Pt2AgB [R3m] was studied in HSE06, where its electronic density of states near the Fermi level (within about 0.2 eV) equals 0.186 states/eV per atom and its mean Fermi speed equals 8.511 10⁵ m/s. The (010) face of Sc5ZrN6 [C2/m] (slab thickness = 9.5 Å) was studied in LDA, where its electronic density of states near the Fermi level (within about 0.2 eV) equals 0.199 states/eV per atom.